First-principles data

Within PBEsol, Cu2MnSiS3Se (Cm) (at 7.5 GPa) (remark: doubtful: the gap is so narrow that the bands may be crossed or inverted) is found to have a computed bandgap of 0.05 eV.
C10H14O4Pt (P-1, #2) was studied in GLLB-SC, where its computed bandgap equals 3.99 eV.
Li5AgS4 (C2/m, #12) was studied in r2SCAN, where its computed smallest direct gap equals 0.986 eV.
Within PBEsol, BaAl2Hf2O8 (P-3, #147) (at the lattice parameters of BaAl2Ti2O8) is found to have a hole effective mass (harmonic mean over directions) of 3.920 mₑ, a polycrystalline shear modulus in the Voigt-Reuss-Hill approximation of 16.31 GPa, a Young's modulus (Voigt–Reuss–Hill average) of 46.59 GPa, a c11 of 138.5 GPa and a c12 of 98.37 GPa.